1. ZrHf3Ge4Sb4 in I4mm, #107, at a pressure of 4 GPa: MS1 average volume per atom 19.8 Å3/atom
2. Cs3Li3As2 in R-3m: WC softest optical mode frequency at q = 0 (negative if unstable) 40.23 1/cm
3. Ta6NiPt3 in Amm2, -1.5% biaxial strain in the (100) plane: EAM (force field) elastic strain energy 6.584 meV atom⁻¹, mean biaxial stress (tension positive) -4.293 GPa
4. Al2GaIn2As5 in I-4m2, #119: r²SCAN (remark: without LO-TO splitting) highest optical phonon frequency at Γ 374 1/cm
5. CaCdOS in P63mc: MACE-MPA-0+D3(BJ) (machine-learned potential) average volume per atom 19.4 Å3/atom
6. AuTi2B2 in Cmmm, #65: GGA-PBEsol softest optical mode frequency at q = 0 (negative if unstable) 129.4 1/cm, λep 0.278, electronic mean free path at T = 300 K 10.69 nm
7. CaAuAl in P-62m: LDA theoretical energy band gap 0.00 eV
8. InScLuMg in F-43m, #216: PET-OMAD-S (machine-learned potential) compression modulus 58 GPa